DFT results

## BaMg2Bi2 (Fddd)
r2SCAN+rVV10 results
mean atoms-in-molecules (AIM) basin volume for Ba: 32.8 Å^3
mean atoms-in-molecules (AIM) basin volume for Mg: 8.4 Å^3
mean atoms-in-molecules (AIM) basin volume for Bi: 61.8 Å^3

## intermetallic Mg5Au3Sn (No. 193)
r²SCAN results
mean atoms-in-molecules (AIM) basin volume for Mg: 6.5 Å^3
mean atoms-in-molecules (AIM) basin volume for Au: 38.5 Å^3
mean atoms-in-molecules (AIM) basin volume for Sn: 26.4 Å^3

## intermetallic Pd6AuIn5 (No. 71)
r²SCAN results
mean atoms-in-molecules (AIM) basin volume for Pd: 17.9 Å^3
mean atoms-in-molecules (AIM) basin volume for Au: 19.8 Å^3
mean atoms-in-molecules (AIM) basin volume for In: 15.8 Å^3

## Sc2MgGa9 (P4/mmm)
r²SCAN results
mean atoms-in-molecules (AIM) basin volume for Sc: 11.3 Å^3
mean atoms-in-molecules (AIM) basin volume for Mg: 5.9 Å^3
mean atoms-in-molecules (AIM) basin volume for Ga: 19.7 Å^3

## Hf4Ru2In5 (P2/m)
r²SCAN results
mean atoms-in-molecules (AIM) basin volume for Hf: 15.6 Å^3
mean atoms-in-molecules (AIM) basin volume for Ru: 21.2 Å^3
mean atoms-in-molecules (AIM) basin volume for In: 25.0 Å^3

## intermetallic Mn3NiAl4 (No. 47)
r²SCAN results
mean atoms-in-molecules (AIM) basin volume for Mn: 16.1 Å^3
mean atoms-in-molecules (AIM) basin volume for Ni: 17.8 Å^3
mean atoms-in-molecules (AIM) basin volume for Al: 9.9 Å^3

## YMg7Zn5 (Imm2)
r²SCAN results
mean atoms-in-molecules (AIM) basin volume for Y: 20.2 Å^3
mean atoms-in-molecules (AIM) basin volume for Mg: 8.7 Å^3
mean atoms-in-molecules (AIM) basin volume for Zn: 31.2 Å^3

## potassium lanthanum palladium oxide KLaPdO3 (No. 12)
r²SCAN results
mean atoms-in-molecules (AIM) basin volume for K: 18.8 Å^3
mean atoms-in-molecules (AIM) basin volume for La: 18.4 Å^3
mean atoms-in-molecules (AIM) basin volume for Pd: 17.4 Å^3
mean atoms-in-molecules (AIM) basin volume for O: 13.9 Å^3